Task: estimate the r²SCAN+rVV10 result for K3SbS4 (I-43m, cubic).
Answer: total magnetic moment per atom 0.0 μ_B/atom

Task: estimate the r2SCAN result for Cs3Mn4P3Cl2 (P4/mmm).
Answer: heat of formation -1.2 eV atom⁻¹

Task: estimate the r²SCAN+U result for CuCoMnF6 (P4_2nm, tetragonal).
Answer: calculated Eg^dir 0.71 eV

Q: What does r²SCAN+rVV10 give for Ti3N3IBr2 (Pmmn, orthorhombic) (spin-restricted)?
A: The theoretical density is 4.54 g cm⁻³ and the cohesive energy of the solid is 5.28 eV atom⁻¹.

Task: estimate the r2SCAN result for CuBS3 (Cc).
Answer: heat of formation -0.3 eV atom⁻¹

Task: estimate the r2SCAN result for La3Sn2Si (C2/c, monoclinic) (remark: the magnetic order is undecided).
Answer: total magnetic moment per atom 0.1 μ_B/atom

Q: What does r2SCAN give for Rb2LuIO6 (Fm-3m, cubic)?
A: The total magnetic moment per atom is 0.0 μ_B/atom.

Q: What does r2SCAN give for antiperovskite FeCo3N?
A: The calculated energy band gap is 0.0 eV.

Task: estimate the HSEsol result for K4Sb2Br3Cl9 (P-1, triclinic).
Answer: average volume per atom 31 Å³ per atom

Task: estimate the HSE06 result for Na2Ba3C6S4 (R-3m, rhombohedral).
Answer: calculated energy band gap 0.0 eV

Task: estimate the r²SCAN+D4 result for C2NS2Cl3 (P-1, triclinic).
Answer: total magnetic moment per atom 0.0 μ_B/atom

Q: What does r2SCAN give for Rb2TaBr6Cl (Fd-3m, cubic)?
A: The average volume per atom is 37 Å³ per atom.

Task: estimate the r²SCAN+rVV10 result for Th3Pd3As4 (I-43d, cubic).
Answer: heat of formation -1.2 eV atom⁻¹

Q: What does r2SCAN give for CsNa2FeAs2 (C2/m, monoclinic)?
A: The theoretical density is 3.92 g cm⁻³, the ΔE vs. competing phases is 44 meV/atom and the cohesive energy of the solid is 2.65 eV atom⁻¹.

Q: What does r2SCAN give for TbCuSn (P6_3mc, hexagonal)?
A: The average volume per atom is 22 Å³ per atom.

Q: What does r²SCAN+rVV10 give for KCu3Te3 (Immm, orthorhombic)?
A: The average volume per atom is 26 Å³ per atom.

Q: What does r²SCAN+U give for FeVF8 (P2_1, monoclinic)?
A: The total magnetic moment per atom is 0.0 μ_B/atom.

Task: estimate the r2SCAN result for NbFe4As2 (P4_2/mnm, tetragonal).
Answer: heat of formation -0.1 eV atom⁻¹

Q: What does r²SCAN+U give for MnCrO3(OH) (Pm, monoclinic)?
A: The site magnetic moment (max.) is 2.58 μ_B, the μ0M is 0.00 T and the energy change from FM to the most stable non-FM ordering is -6 meV per magnetic atom.

Q: What does r2SCAN give for LiHf2Al3 (R-3m, rhombohedral)?
A: The site magnetic moment (max.) is 0.36 μ_B, the μ0M is 0.00 T, the abs((N_↑ − N_↓)/(N_↑ + N_↓)) at EF is 0.0 % and the energy change from FM to the most stable non-FM ordering is -1 meV per magnetic atom.

Task: estimate the r²SCAN+U result for Fe5(OH)3F7 (P1, triclinic).
Answer: theoretical density 4.03 g cm⁻³ and ΔE vs. competing phases -3 meV/atom

Q: What does HSE06 give for CsCaBi (P4/nmm, tetragonal)?
A: The total magnetic moment per atom is 0.0 μ_B/atom.

Q: What does r2SCAN give for Rb4NaYO4 (I222)?
A: The heat of formation is -1.8 eV atom⁻¹.

Q: What does r²SCAN+rVV10 give for Tl2PtI5 (P2/m, monoclinic)?
A: The average volume per atom is 38 Å³ per atom.

Q: What does PBE with spin-orbit coupling, by independent particles and with the shift to HSE06's gap, where absorption reaches 1 per μm give for LiPbBr3 (R3c, rhombohedral) (gap: HSE06, wavelength: 589, thickness: 500) (remark: by direct transitions alone, 0.07 eV above the indirect gap)?
A: The optical absorption edge (taken at α = 1 μm⁻¹, SOC included) is 3.46 eV.

Q: What does r²SCAN+rVV10 give for LiNiSe2 (P-3m1, trigonal)?
A: The total magnetic moment per atom is 0.2 μ_B/atom.

Task: estimate the r2SCAN result for rhombohedral K2LiAlF6 (R-3m).
Answer: heat of formation -3.5 eV atom⁻¹

Task: estimate the HSE06, on the structure from HSEsol, of the electrons alone, at long wavelengths result for AgCuB2S4 (I-4, tetragonal).
Answer: n (HSE06) 2.603 and Δn (HSE06) 0.084

Task: estimate the r²SCAN+U result for cubic Mn2O3.
Answer: total magnetic moment per atom 1.6 μ_B/atom

Task: estimate the r2SCAN result for Mn3Fe2Se6 (C2, monoclinic).
Answer: theoretical density 4.59 g cm⁻³ and cohesive energy of the solid 3.76 eV atom⁻¹

Q: What does r²SCAN linear response give for SrCrO2 (P4/mmm, tetragonal)?
A: The magnon bandwidth from linear-response theory is 134 meV, the θCW (linear response) is -999 K and the magnon velocity from linear response is 56.0 km s⁻¹.

Q: What does r2SCAN give for LaMg3N3 (P6_3/m, hexagonal)?
A: The heat of formation is -1.0 eV atom⁻¹.